Simulation summary

PET-OMat-S (machine-learned potential) run on NiSn2 (Fm-3m) finished: cell volume per atom = 21 Å³/atom
r2SCAN+rVV10 run on Cu2TiBr6 (R-3) finished: arithmetic mean of the Voigt and Reuss shear moduli = 10.56 GPa, VRH-averaged elastic modulus E = 27.29 GPa, elastic tensor component C11 = 48.93 GPa, elastic tensor component C12 = 23.99 GPa, elastic tensor component C13 = 7.07 GPa
PBEsol run on CaAuCuGe2 (I-4m2) finished: lowest zone-center optical phonon frequency (negative if imaginary) = 24.39 cm-1
WC run on Y2SbTe (P4/mmm), on the lattice of In2SbTe finished: density of states N(E) averaged over approximately EF ± 0.2 eV = 0.386 states/eV per atom, average band velocity magnitude at EF = 7.057 10⁵ m/s
HSE06 run on WPtAg (P4/nmm), -1.2% biaxial strain in the (001) plane finished: cell volume per atom = 16 Å³/atom
optB86b-vdW run on V3CuN (Pm-3m) finished: density of states N(E) averaged over approximately EF ± 0.2 eV = 1.032 states/eV per atom
MACE-MPA-0 (machine-learned potential) run on V2Cr2Mo (Amm2) finished: cell volume per atom = 13 Å³/atom
HSE06+D3(BJ) run on Zr3S2Se2Te2 (P3m1) finished: calculated band-gap energy = 0.0 eV
r²SCAN run on Mg2PI (R3m) finished: calculated density = 3.361 g/cm3, mean distance to the closest neighbouring atom = 2.687 Å, a-axis length = 4.006 Å, c lattice constant = 22.03 Å, average nearest-neighbor distance at the 3-coordinate Mg site = 2.600 Å
MACE-MPA-0 (machine-learned potential) run on MnCoPtNi (Pmmm), +0.75% biaxial strain in the (001) plane (remark: without LO-TO splitting) finished: highest optical phonon frequency at Γ = 245 cm-1
r2SCAN+D3(BJ) run on TiPt2S2Se4 (P3m1), -1.5% biaxial strain in the (0001) plane, other dimensions held finished: mean distance to the closest neighbouring atom = 2.460 Å, d_min(Ti–first shell) = 2.433 Å, longest Ti–neighbour distance in the first coordination sphere = 2.574 Å
HSE06 run on ordered CuTe0.5S0.5 (Cmc2_1) finished: calculated band-gap energy = 0.0 eV